silicon-rich hydrogenated amorphous silicon nitride (SiN:H) with 13% H (modelled as Si52N56H16), reaction Si-Si + HF → Si-F + H-Si of one molecule with one Si-Si bond, at one 2.34 Å bond picked as typical, with the attacked Si bonded to 3 N and 1 Si, and the leaving Si to 3 N and 1 Si at angles of 94°, 101° and 129° to the bond by rev-vdW-DF2 on r2SCAN+rVV10 geometries (remark: the same calculation in r2SCAN+rVV10 missed its lab check on reaction energies; the glass is a bond-switching model; other bonds change too) → reaction energy (from the free gas and the empty glass, negative if favourable) -0.18 eV
amorphous InGaZnO4, Zn atom (neighbours O at 1.92, 1.99, 2.25 and 2.37 Å; H at 1.72 Å; nearest metal Ga at 3.03 Å; 1.72 Å from the defect) at an O vacancy holding one H (charge +1; as H on metal; the missing O was bonded to 3 In and 1 Zn; nearest metals Zn at 2.1 Å, In at 2.1 Å, In at 2.6 Å, In at 2.8 Å and Ga at 3.0 Å) by HSE06 on r2SCAN geometries (remark: such values missed their lab check; a learned potential made the glass; the structure isn't a minimum in HSE06) → quadrupole coupling C_Q of ⁶⁷Zn 24.9 MHz, field-gradient asymmetry η 0.26